DFT results

With LAK on r2SCAN geometries, we obtain for an In atom (bonded to 5 O at 2.06 to 2.17 Å) in amorphous phase of In-Ga-Zn-O with 3:2:1 cation stoichiometry (quenched structure 3, no defects) (remark: such values missed their lab check, which had only other elements; a learned potential made the glass) a nuclear quadrupole interaction constant C_Q(¹¹⁵In) of 147 MHz. Calculations on an In atom (bonded to 6 O; to 7 O without the defect; 2.39 Å from the defect) at an O vacancy holding one H (charge +1; as H on metal; the missing O was bonded to 4 In; nearest metals In at 2.0 Å, In at 2.4 Å, In at 2.5 Å, In at 2.6 Å and In at 3.4 Å) in amorphous In2O3 with HSE06 on r2SCAN geometries (remark: such values missed their lab check, which had only other elements; a learned potential made the glass) yield a nuclear quadrupole interaction constant C_Q(¹¹⁵In) of 176 MHz. Calculations on an In atom (bonded to 5 O; 3.49 Å from the defect) at interstitial H (charge -1; as a hydroxyl; nearest metals Zn at 2.5 Å, Zn at 2.6 Å, Zn at 2.6 Å, In at 2.7 Å and In at 2.8 Å) in indium zinc oxide (amorphous, 2 In per 1 Zn) with r2SCAN meta-GGA (remark: such values missed their lab check, which had only other elements; a learned potential made the glass; it may ionize in a larger cell; metals trap two of the electrons, and in HSE06 such forms are almost never as stable as charge +1) yield a nuclear quadrupole interaction constant C_Q(¹¹⁵In) of -198 MHz and an asymmetry parameter of the nuclear quadrupole interaction of 0.65. With r2SCAN meta-GGA, we obtain for an In atom (bonded to 4 O; to 5 O without the defect; 2.17 Å from the defect) at an O vacancy (charge +2; the missing O was bonded to 1 In and 2 Zn; nearest metals Zn at 2.0 Å, Zn at 2.1 Å, In at 2.2 Å, Zn at 3.4 Å and Zn at 3.6 Å) in indium zinc oxide (amorphous, 1 In per 1 Zn) (remark: such values missed their lab check, which had only other elements; a learned potential made the glass) a nuclear quadrupole interaction constant C_Q(¹¹⁵In) of 293 MHz and an asymmetry parameter of the nuclear quadrupole interaction of 0.68.